First-principles data

- Cl at the Σ5 (001) twist grain boundary in bcc Mo, substituting for Mo 0.4 Å from the boundary plane, one solute atom per 0.99 nm²: r²SCAN (remark: this method missed its lab check) energy change on moving the solute from a substitutional site in bulk Mo to the segregation site -2.04 eV